Calculated properties

gaseous MnMe(CO)4, name: tetracarbonyl(methyl)manganese | ωB97X-D3(BJ) | shortest Mn-C distance (center to ligand): 1.800 Å | longest Mn-C distance (center to ligand): 2.038 Å | smallest C-Mn-C angle: 85 degrees | largest C-Mn-C angle: 169 degrees
gaseous Mn(CO)3, name: tricarbonylmanganese | ωB97X-D3(BJ) | shortest Mn-C distance (center to ligand): 1.887 Å | longest Mn-C distance (center to ligand): 1.963 Å | smallest C-Mn-C angle: 100 degrees | largest C-Mn-C angle: 160 degrees
gaseous Mn(allyl)2, name: bis(allyl)manganese | ωB97X-D3(BJ) (remark: a ground state's spin is unsure) | shortest Mn-C distance (center to ligand): 2.002 Å | longest Mn-C distance (center to ligand): 2.160 Å | allyl-Mn-allyl angle: 168 degrees
gaseous MnCp(NH2)⁺, quintet, cation of: amido(cyclopentadienyl)manganese | ωB97X-D3(BJ) | shortest Mn-C distance (center to ligand): 2.224 Å | longest Mn-C distance (center to ligand): 2.267 Å | Mn-N distance: 1.825 Å | Cp-Mn-N angle: 180 degrees
gaseous MnCp2 | PBE0-D3(BJ) (remark: a ground state's spin is unsure) | shortest Mn-C distance (centre to ligand): 2.363 Å | longest Mn-C distance (centre to ligand): 2.416 Å | intrinsic atomic orbital charge on the central Mn: 1.45 e | Bader charge on the central Mn: 1.27 e
gaseous Mn(EtCp)⁺, sextet, cation of: (ethylcyclopentadienyl)manganese | ωB97X-D3(BJ) | shortest Mn-C distance (center to ligand): 2.247 Å | longest Mn-C distance (center to ligand): 2.276 Å
gaseous Mn(EtCp)2⁺, triplet, cation of: bis(ethylcyclopentadienyl)manganese | ωB97X-D3(BJ) | shortest Mn-C distance (center to ligand): 2.081 Å | longest Mn-C distance (center to ligand): 2.174 Å | EtCp-Mn-EtCp angle: 179 degrees
gaseous Mn(MeCp)2 | PBE0-D3(BJ) (remark: a ground state's spin is unsure) | shortest Mn-C distance (centre to ligand): 2.069 Å | longest Mn-C distance (centre to ligand): 2.167 Å | intrinsic atomic orbital charge on the central Mn: 0.84 e | Bader charge on the central Mn: 0.93 e
gaseous Mn(MeCp)(CO)3 | PBE0-D3(BJ) | shortest Mn-C distance (centre to ligand): 1.776 Å | longest Mn-C distance (centre to ligand): 2.151 Å | intrinsic atomic orbital charge on the central Mn: 0.56 e | Bader charge on the central Mn: 0.94 e